When the etch step (*O)2Si(OH)2 + HF(g) + HF(g) → (*O)2SiF(OH) + HF(g) + H2O(g) (HF replacing OH, with a second HF as the proton's relay) on a-SiO2 with 4.1 OH/nm² (at a site where one Si atom starts bonded to O at 1.60, O at 1.63, O at 1.64, O at 1.64 Å, 1.45 nm² cell) is calculated with ωB97M-V//r2SCAN+rVV10 (remark: not checked against measurements; one patch of a glass that a learned potential made; one site of one small amorphous model; the surface is metastable, as it has a lower form), the co-adsorption energy of both molecules before reaction (negative if bound) is -1.13 eV, the reaction energy (from the separated reactants to the separated products) is -0.21 eV, the reaction energy (from the separated reactants to the separated products, at the best site found) is -0.29 eV, the reaction energy (from the separated reactants to the adsorbed products, before desorption) is -1.03 eV and the desorption energy of both gaseous products is 0.82 eV.